DFT results

[PBE+D3(BJ)] SnPtS2Se2 (C2/m): average layer spacing d_avg = 5.304 Å